hybrid DFT (HSE06) gives BaPtGaSn2 (I4mm, tetragonal) a formation energy per atom of -0.77 eV per atom.
hybrid DFT (HSE06) predicts that ZrTiGaC (Pm, monoclinic) (1 + 1 superlattice) has a density of electronic states g(E) within roughly 0.4 eV on either side of the Fermi level of 0.295 states/eV per atom.